Simulation summary

formula, case, method, remark, result
polar Pca2₁ phase of ZrO2 with 6.25 cat.% Ti, "clamped to the polar phase's (001) plane at +3% biaxial strain, in its own lowest orientation, one quasi-random Zr30Ti2O64 cell", HSE06 on r2SCAN+rVV10 geometries, not checked against measurements, highest filled level relative to the polar Pca21 film's (aligned at the anions) -0.01 eV; lowest empty level relative to the polar Pca21 film's (aligned at the anions) 0.04 eV
amorphous phase of In-Ga-Zn-O with 2:3:1 cation stoichiometry, "O atom (bonded to 1 In and 2 Ga; 3.01 Å from the defect) at an O vacancy (charge +2; the missing O was bonded to 1 In and 2 Ga; nearest metals In at 2.1 Å, Ga at 2.3 Å, Ga at 2.5 Å, Ga at 2.6 Å and Ga at 3.5 Å)", HSE06 on r2SCAN geometries, such values missed their lab check; a learned potential made the glass, quadrupole coupling C_Q of ¹⁷O -4.34 MHz
reaction Si(CH3)3(N(C(CH3)(NCH(CH3)2))(CH(CH3)2))* → iPr-amd* + Si(CH3)3* on Cu(111), "iPr-amd: N,N'-diisopropylacetamidinate", harmonic transition-state theory on optB88-vdW//rev-vdW-DF2, the same calculation in rev-vdW-DF2 missed its lab check on barriers; the surface itself rearranges, "log10 of the forward rate constant in s⁻¹ (200 °C) -6.0; log10 of the forward rate constant in s⁻¹ (300 °C) -3.1; log10 of the forward rate constant in s⁻¹ (400 °C) -1.0; log10 of the backward rate constant in s⁻¹ (300 °C, per site at unit coverages) -3.9; log10 of the reaction probability per collision from the gas (300 °C) -11.5"
2H-aluminum nitride, "Mn interstitial migration, path: the lowest for long-range travel within one plane, charge +2", DFT-r2SCAN, not checked against measurements, migration barrier 1.26 eV; migration volume (positive if pressure raises the barrier) 2.3 Å³
"ZrF4-adsorbed α-cristobalite SiO2 (101) surface, 4.9 single silanol groups/nm²", "coverage 0.61 per nm², intact", r2SCAN+rVV10, this method missed its lab check, adsorption energy (negative if bound) -1.61 eV
gas-phase reaction SiCl(CH3)3 + HCOOH → SiCl(CH3)2(OCHO) + CH4, -, transition-state theory with Eckart tunneling on ωB97M-V//ωB97X-D3(BJ), this method missed its lab check on rates, "log10 of the rate constant in cm³ molecule⁻¹ s⁻¹ (100 °C, high-pressure limit) -36.2; log10 of the rate constant in cm³ molecule⁻¹ s⁻¹ (200 °C, high-pressure limit) -31.8; log10 of the rate constant in cm³ molecule⁻¹ s⁻¹ (300 °C, high-pressure limit) -28.9; log10 of the rate constant in cm³ molecule⁻¹ s⁻¹ (400 °C, high-pressure limit) -26.8"
gaseous WBr6, name: tungsten hexabromide, binary-encounter-Bethe (BEB) theory on Hartree-Fock orbitals with an ωB97M-V threshold, not checked against measurements; Hartree-Fock's electronic state may differ from DFT's, total electron-impact ionization cross section at 100 eV 25.4 Å²; total electron-impact ionization cross section at 200 eV 19.2 Å²; total electron-impact ionization cross section at 500 eV 10.8 Å²; total electron-impact ionization cross section at 1000 eV 6.47 Å²
gas-phase reaction Pt(Me-amd)2 + H2O → Pt(OH)(Me-amd) + HMe-amd, "Me-amd: N,N'-dimethylacetamidinato", transition-state theory on ωB97M-V//PBE0-D3(BJ), not checked against measurements; the saddle lies below the separated products; the barrier from the reactants' complex may be much higher, log10 of the rate per molecule in s⁻¹ under 100 Pa of the co-reactant (200 °C) -6.9; log10 of the rate per molecule in s⁻¹ under 100 Pa of the co-reactant (300 °C) -4.0; log10 of the rate per molecule in s⁻¹ under 100 Pa of the co-reactant (400 °C) -2.9
amorphous InGaZnO4, "O atom (bonded to 2 In and 1 Ga; 2.77 Å from the defect) at interstitial H (charge -1; as H on metal; nearest metals Ga at 1.6 Å, Zn at 2.0 Å, Ga at 2.8 Å, In at 3.0 Å and Ga at 3.3 Å)", LAK on r2SCAN geometries, such values missed their lab check; a learned potential made the glass; usually not the lowest form at this charge; includes a lasting rearrangement of the glass, quadrupole coupling C_Q of ¹⁷O 3.92 MHz
a single Ru adatom on Co(0001) with a quarter monolayer of S, -, RPBE, the added element's arrangement is assumed, distance to the nearest Co atom (at its lowest site) 2.34 Å; height above the clean surface's outermost atom (at its lowest site) 0.24 Å; Bader charge (at its lowest site) 0.26 e; magnitude of its Hirshfeld spin moment (at its lowest site) 1.58 μB
SiH3(NMe2) adsorbed on bare Rh(111), "coverage 1.01 per nm², reacted: split into SiC2H6N (on Rh) and 3 × H (on Rh), 3 Si-H bonds opened", r2SCAN+rVV10, -, net Bader charge on the adsorbate's original atoms 0.65 e; work function change on adsorption -0.95 eV
amorphous Si3N4 surface with 4.3 NH2 nm⁻² and 4.3 NH nm⁻², "TiI4 adsorbed, 1.16 nm² cell", ωB97M-V//r2SCAN+rVV10, not checked against measurements; one patch of a glass that a learned potential made; the slab has a lower form, molecular adsorption energy (negative if bound) -1.51 eV